Mg₂LaTaO₆ (space group R-3) (at 10 GPa) was studied in HSE06, where its theoretical band gap equals 6.0 eV.
Within PBEsol, WTi₂S₆ (space group P-31m) is found to have a density of states within about 0.2 eV of the Fermi level of 0.627 states/eV per atom and a largest spin moment on one atom of 0.642 μB.
Within r2SCAN, Cr₂N (chromium heminitride) (space group I4₁/amd) is found to have a density of 7.006 g/cm³, a mean distance to the nearest neighbour of 1.924 Å, a lattice constant a of 3.903 Å, a lattice constant c of 7.344 Å and a shortest distance from Cr to another atom of 1.924 Å. When Cr2N (hexagonal, P-31m) is measured, the density is 6.51 g/cm³ (theoretical).
Fe₂Ru₉Cu (space group P4/mmm) (-0.75% biaxial strain in the (001) plane) was studied in PBEsol, where its volume equals 13 Å³ per atom.
GdH₃ (gadolinium(III) hydride) (space group P6₃/mmc) (+2% biaxial strain in the (0001) plane, other dimensions held) was studied in PBEsol, where its mean distance to the nearest neighbour equals 2.091 Å, its shortest distance from H to its first shell of neighbours equals 2.015 Å and its longest distance from H to its first shell of neighbours equals 2.514 Å.
Within HSE06, In₄SnSe₈ (space group R3m) (+1.5% uniaxial strain along [1-100]) is found to have a theoretical smallest direct gap of 0.453 eV.
NaCuI₆ (space group P-1) was studied in r2SCAN+SOC, where its theoretical band gap equals 0.4 eV.
GaBN₂ (space group P-4m2) (-1% uniaxial strain along [110]) was studied in vdW-DF2 (remark: doubtful: the result may have an error that comes from the set-up or the analysis), where its hole mass (harmonic mean over directions) equals 0.628 m_e.